Simulation summary

[DFT-HSE06] zinc-blende silicon carbide, Zr incorporated on the C sublattice (ZrC), charge state +2, Zr relaxed off-center, resembling an interstitial–vacancy pair (remark: from a small supercell, whose images affect the defect strongly): zirconium–carbon separation (3 closest C atoms neighbouring Zr or its initial position) = 2.19 angstrom, spring constant for stretching between zirconium and each of the 3 closest carbon atoms adjacent to it or to its initial position = 10.5 eV/Å², zirconium–silicon separation (3 closest Si atoms neighbouring Zr or its initial position) = 2.34 angstrom, spring constant for stretching between zirconium and each of the 3 closest silicon atoms adjacent to it or to its initial position = 18.8 eV/Å², distance r(Zr–Si) to the 4th nearest Si (counting atoms neighbouring Zr or its site before relaxation) = 2.98 angstrom, Zr–Si stretching force constant for the 4th nearest Si among the neighbors of Zr and of its initial site = 2.2 eV/Å²